Compound & Space group & Case & Functional & Remark & Result \\
\hline
AlAsIn$_3$N$_3$ & Pm & indium-site tin (Sn$_\text{In}$) (site 2 of 3), +2.4% biaxial strain in the (100) plane (indexed on the ordered cell), 8.33% Sn doping & DFT (PBEsol) & - & cell length a 5.800 Å; lattice parameter b 3.747 Å; cell length c 6.414 Å; average bond length at the dopant site (3 nearest neighbors) 2.146 Å; ΔV$_{atom}$/V$_{atom}$ 0.456 % \\
Pb$_6$SrY & Fm$\bar{3}$m & lead-site tin (Sn$_\text{Pb}$), 1 out of 24 & DFT (r2SCAN) & - & cell length a 9.843 Å; average bond length at the dopant site (12 nearest neighbors) 3.455 Å; ΔV$_{atom}$/V$_{atom}$ -0.315 % \\
MoSe$_7$TeW$_3$ & Pm & selenium-site antimony (Sb$_\text{Se}$) (site 5 of 7), 1 out of 28 & r2SCAN+D3(BJ) & - & cell length a 5.777 Å; lattice parameter b 3.340 Å; cell length c 13.19 Å; average bond length at the dopant site (3 nearest neighbors) 2.726 Å; ΔV$_{atom}$/V$_{atom}$ 0.268 % \\
Y2AuIn8 & Cmmm & - & DFT (PBEsol) & - & cell length a 6.607 Å; lattice parameter b 6.619 Å; cell length c 11.95 Å \\
Co$_3$Ge$_2$Zn$_2$ & R$\bar{3}$m & cobalt-site palladium (Pd$_\text{Co}$) (11-fold site), 1 out of 12 & DFT (r2SCAN) & - & cell length a 3.993 Å; cell length c 19.56 Å; average bond length at the dopant site (11 nearest neighbors) 2.613 Å; ΔV$_{atom}$/V$_{atom}$ 2.068 % \\
BaCu$_2$Sb$_2$Se$_6$ & P$\bar{1}$ & - & DFT (r2SCAN) & - & cell length a 6.130 Å; lattice parameter b 7.373 Å; cell length c 8.775 Å \\
TeTi$_3$ & P1 & tellurium-site chlorine (Cl$_\text{Te}$), 1 out of 8 & DFT (r2SCAN) & - & cell length a 5.275 Å; lattice parameter b 7.845 Å; cell length c 7.849 Å; average bond length at the dopant site (9 nearest neighbors) 2.635 Å; ΔV$_{atom}$/V$_{atom}$ -2.014 % \\
Cl$_2$MoO$_2$ & - & oxygen-site fluorine (F$_\text{O}$) (site 2 of 2) in a sheet, 1 out of 8 & hybrid DFT (HSE06) & - & cell length a 3.881 Å; lattice parameter b 8.053 Å; vertical height h between the lowest and highest atoms 4.463 Å; average distance from the impurity site to its closest neighbour 2.066 Å; areal strain based on area per atom 0.904 % \\
Ba$_3$O$_9$Sc$_4$ & R$\bar{3}$m & - & hybrid DFT (HSE06) & - & cell length a 5.787 Å; cell length c 23.85 Å; crystallographic density D$_x$ 5.300 g/cm³; nearest-neighbor distance averaged over all atoms 2.193 Å; average distance from Ba to its 9 nearest neighbors 2.894 Å \\
Al$_8$CaSr$_3$ & P3m1 & strontium-site lanthanum (La$_\text{Sr}$) (next to 12 Al and 4 Sr), 1 out of 9 & DFT (r2SCAN) & - & cell length a 5.815 Å; cell length c 9.398 Å; average bond length at the dopant site (16 nearest neighbors) 3.430 Å; ΔV$_{atom}$/V$_{atom}$ -0.502 % \\
Hf2Ti2Cr3N7 & R3m & C substituting for N (site 6 of 7), 14.3% C & DFT (r2SCAN) & doubtful & cell length a 3.090 Å; cell length c 50.62 Å; average bond length at the dopant site (6 nearest neighbors) 2.098 Å; ΔV$_{atom}$/V$_{atom}$ 1.102 % \\
CsCl-type MgTb & - & magnesium-site manganese (Mn$_\text{Mg}$), doped with 6.25% manganese & DFT (PBEsol) & - & cell length a 3.739 Å; average bond length at the dopant site (8 nearest neighbors) 3.085 Å; ΔV$_{atom}$/V$_{atom}$ -1.978 % \\